First-principles data

At the r2SCAN meta-GGA level, orthorhombic NiCuAg$_8$ [Cmmm, orthorhombic] shows a longitudinal speed of sound in a polycrystal of 3.972 km/s, a transverse speed of sound in a polycrystal of 1.860 km/s and an elastic Debye temperature of 247.5 K.
According to PBEsol+DMFT, orthorhombic RhCoCs$_2$S$_4$ [Imm2, orthorhombic] has a calculated band gap of 0.0 eV.
According to DFT (PBEsol), monoclinic CsClF$_2$ [C2/m, monoclinic] has a calculated smallest direct gap of 3.768 eV.
At the r2SCAN meta-GGA level, rhombohedral WNa$_3$O$_3$F$_3$ [R3, rhombohedral] shows a lowest optical phonon at the zone centre (negative if imaginary) of 129.5 cm⁻¹, a mean electronic relative permittivity of 2.391, a long-wavelength refractive index (mean over directions) of 1.546 and a birefringence (extraordinary less ordinary index) of -0.082.
At the TPSS level, cubic Ta$_4$NbTi [F$\bar{4}$3m, cubic] shows a density of states within about 0.2 eV of the Fermi level of 1.681 states/eV per atom.
At the MACE-MPA-0 (machine-learned potential) level, orthorhombic NbTiC$_2$ [Pmm2, orthorhombic] (remark: doubtful: the cell is unstable against strain in DFT) shows a shear modulus (Hill average) of 50.40 GPa, a Young's modulus (Hill average) of 142.8 GPa, a Poisson's ratio (Hill average) of 0.416, a longitudinal speed of sound in a polycrystal of 7.641 km/s, a transverse speed of sound in a polycrystal of 2.890 km/s and an elastic Debye temperature of 434.6 K.
According to HSE06 hybrid DFT, cubic SnNb$_3$ (+2% uniaxial strain along [111], other dimensions held) has a density of states within about 0.2 eV of the Fermi level of 1.106 states/eV per atom, an energy relative to the unstrained cell of 0.800 meV/atom and a uniaxial stress, positive in tension of 3.069 GPa.
At the HSE06 hybrid DFT level, A15 AuNb$_3$ (+3% biaxial strain in the (111) plane, other dimensions held) shows a lowest optical phonon at the zone centre (negative if imaginary) of 65.03 cm⁻¹.
At the r2SCAN meta-GGA level, tetragonal Zn$_2$HgCdS$_4$ [P$\bar{4}$2m, tetragonal] shows a lowest optical phonon at the zone centre (negative if imaginary) of 41.37 cm⁻¹.
According to GAM, monoclinic Al$_2$PAs [P2$_1$/m, monoclinic] (remark: doubtful) has a mean electronic relative permittivity of 11.18 and a long-wavelength refractive index (mean over directions) of 3.343.
According to HSEsol, hexagonal BaRbP [P6$_3$/mmc, hexagonal] has an electron effective mass of 0.31 m_e.
At the DFT (PBEsol) level, tetragonal RbN$_3$ [P4/mmm, tetragonal] (on the lattice of KN3) shows a static dielectric constant of 5.
At the DFT (PBEsol) level, trigonal In$_7$Sb$_2$ [P$\bar{3}$1m, trigonal] shows a density of 7.429 g/cm³, a mean distance to the nearest neighbour of 3.241 Å, a lattice constant a of 5.622 Å, a lattice constant c of 8.551 Å and a mean distance from the Sb site to its 12 nearest neighbours of 3.321 Å.
At the DFT (PBEsol) level, monoclinic Zn$_2$MgPBr$_3$ [Pm, monoclinic] (on the lattice of CdZn2PBr3) shows a lowest optical phonon at the zone centre (negative if imaginary) of 41.41 cm⁻¹, a mean electronic relative permittivity of 4.672 and a long-wavelength refractive index (mean over directions) of 2.162.
According to MVS, monoclinic AuGeAs$_2$ [C2/m, monoclinic] has a density of states within about 0.2 eV of the Fermi level of 0.289 states/eV per atom and a mean Fermi velocity of 9.409 10⁵ m/s.
According to r2SCAN meta-GGA, tetragonal AlSnY$_2$C [P4/mmm, tetragonal] has a volume of 20 Å³/atom.